With r2SCAN on r2SCAN+rVV10 geometries, we obtain for a substrate-free Hf$_{0.5}$Zr$_{0.5}$O$_{2}$ film 6 cation layers thick, cut parallel to the (010) plane of the monoclinic P21/c crystal (Hf/Zr alternating plane by plane, ε$_{xx}$ = ε$_{yy}$ = -1.5%, unpassivated) (remark: not checked against measurements) a surface energy (mean of both faces, relative to the equally strained crystal) of 1.45 J/m², an energy relative to the bulk monoclinic (P21/c) phase without strain of 407.6 meV per cation, an energy of the equally strained crystal that it was cut from relative to the bulk monoclinic (P21/c) phase without strain of 19.8 meV per cation and a magnitude of the difference between its faces' vacuum levels of 0.03 eV. With one-shot HSE06 on r2SCAN+rVV10 orbitals and geometries, we obtain for a substrate-free HfO$_{2}$ film 6 cation layers thick, cut parallel to the ($\bar{1}$11) plane of the monoclinic P21/c crystal (adsorbate-free) (remark: not checked against measurements) a surface energy (mean of both faces) of 1.13 J/m² and an energy relative to the bulk monoclinic (P21/c) phase of 256.0 meV per cation. With one-shot HSE06 on r2SCAN+rVV10 orbitals and geometries, we obtain for a substrate-free ZrO$_{2}$ film 6 cation layers thick, cut parallel to the (100) plane of the monoclinic P21/c crystal (each surface carrying 1 added H$_{2}$O per 28 Å²) (remark: the same calculation in r2SCAN+rVV10 missed its lab check) a surface energy (mean of both faces, relative to the crystal and free H2O at 0 K) of 0.70 J/m² and an energy change from the bare film (per H2O taken up, negative if favorable) of -1.594 eV. With one-shot HSE06 on r2SCAN+rVV10 orbitals and geometries, we obtain for a suspended 8-cation-layer-thick TiO$_{2}$ membrane cut parallel to the (100) plane of anatase (I41/amd) (2×1 cell, with 4 × (O replaced by 2 F) on each face per 72 Å² cell) (remark: not checked against measurements) a surface energy (mean of both faces, relative to the crystal and free HF and H2O at 0 K) of -0.56 J/m², an energy change from the bare film (per O replaced by 2 F, taking up HF and giving off H2O, negative if favorable) of -1.406 eV and a change in ionisation energy from the bare film (from the bulk band edge, mean of both faces) of 2.30 eV. Calculations on the Mo$_{3}$Si (211) surface in Pm$\bar{3}$n, cubic (outer planes as cut: Mo2/Mo2Si2/Mo2/Mo2 at depths of 0.0/0.5/1.0/2.0 Å) with r2SCAN+rVV10//rev-vdW-DF2 (remark: not checked against measurements) yield a surface energy of 3.17 J/m². With r2SCAN+rVV10 on rescaled PBEsol geometries, we obtain for the Ir (553) surface in Fm$\bar{3}$m, cubic (vicinal to (111), no surface reconstruction) (remark: not checked against measurements) a surface energy of 3.18 J/m². With r2SCAN on r2SCAN+rVV10 geometries, we obtain for the 2-cation-layer free-standing (0001) slab of hexagonal wurtzite ZnO (P63mc) (2×2 periodicity, ion pairs adsorbed at 2 per 36 Å², OH⁻ on the positive side and H⁺ on the negative side) (remark: not checked against measurements) a surface energy (mean of both faces, relative to the crystal and free H2O at 0 K) of 0.46 J/m² and an energy relative to the bulk wurtzite (P63mc) phase and free H2O at 0 K of 261.5 meV per cation. Calculations on the NiSi$_{2}$ (021) surface (fluorite structure, unreconstructed, terrace ending in a whole Si-Ni-Si layer, vicinal to (111), second lowest-energy edge termination in PBEsol at midway chemical potentials, whose least coordinated atom is Ni with 4 neighbours, with 1 fewer Si atom per period than the crystal and its terraces would have) with RPBE on rescaled PBEsol geometries (remark: not checked against measurements) yield a surface energy (chemical potentials midway between the pure elements' limits) of 1.07 J/m².